DFT results

Within HSE06, a neutral indium antisite on the gallium site (In(Ga)) (site 3 of 3) in Ga₅InP₆ (No. 115) (24-atom supercell, elemental reference states) (remark: doubtful: it includes the strain energy of another functional's geometry) is found to have a formation energy of 0.5 eV.
Rh₂Fe₂SrBaP₄ (No. 21) was studied in HSE06, where its longitudinal speed of sound in a polycrystal equals 5.412 km/s, its transverse speed of sound in a polycrystal equals 3.143 km/s and its elastic Debye temperature equals 396.4 K.
Ga₆P₅Sb (No. 156) was studied in HSE06, where its calculated widest gap near the Fermi level equals 0.240 eV and its calculated gap between filled and empty levels equals 0.240 eV.
The (100) surface plane of GaPtS (No. 4) (11.0-Å-thick slab) was studied in rev-vdW-DF2, where its electron affinity equals 5.2 eV.
Within r²SCAN, barium-site lutetium (Lu(Ba)) in IrBa₂O₄ (No. 139) (1 in every 10 substituted) is found to have a density of states within about 0.4 eV of the Fermi level of 0.425 states/eV per atom.
ordered Zr₀.₅Ti₀.₅O₂ (No. 31) was studied in HSE06, where its lattice constant a equals 3.127 Å, its lattice constant b equals 9.861 Å, its lattice constant c equals 5.006 Å, its density equals 4.369 g/cm³, its mean distance to the nearest neighbour equals 1.971 Å and its mean distance from Ti to its 6 nearest neighbours equals 1.988 Å. Experiment gives Zr0.5Ti0.5O2 (orthorhombic, Pbcn) a density of 5.15 g/cm³ (theoretical density from unit cell).
TaYGe (No. 139) was studied in HSE12, where its density of states within about 0.4 eV of the Fermi level equals 0.602 states/eV per atom.
Within r²SCAN, a neutral arsenic antisite on the phosphorus site (As(P)) in Ga₄NPAs₂ (No. 115) (32-atom supercell, elemental reference states) is found to have a formation energy of 0.2 eV.